1. PdSe in P4₂/m, gallium at the palladium position (Ga(Pd)) (site 2 of 3), 1 in 16: r2SCAN density of electronic states g(E) within roughly 0.4 eV on either side of the Fermi level 0.171 states/eV per atom
2. VNbGe₂Sb₂ in P4mm, zirconium at the niobium position (Zr(Nb)), 1 in 4: LDA density of electronic states g(E) within roughly 0.4 eV on either side of the Fermi level 0.414 states/eV per atom
3. BeZn6S4Te3 in Cm, neutral Be interstitial, 28-atom cell, from the pure elements: SCAN+rVV10 (remark: doubtful: it includes the strain energy of another functional's geometry) E_form 2.51 eV
4. Pd₂US₄ in C2/c: PBEsol a 9.366 Å, unit-cell edge length b 11.74 Å, lattice parameter c 6.619 Å
5. AlFeRuTa in F4̄3m, neutral missing iron atom (v(Fe)), 32-atom cell: r2SCAN mean outward displacement of first-shell atoms from the defect site -0.029 Å, max. displacement of host atoms 0.043 Å
6. MoTi₂C₂N in Imm2: r²SCAN+SOC density of electronic states g(E) within roughly 0.4 eV on either side of the Fermi level 0.357 states/eV per atom
7. γ-MnP₄, arsenic at the phosphorus position (As(P)) (site 8 of 8), 1 in 32: PBEsol substitutional energy 0.78 eV
8. (100) Ru₂WNbTa₂ surface in Cmmm, 6.7 Å film: HSE06 (remark: doubtful: it includes the strain energy of another functional's geometry) specific surface energy 2.90 J/m^2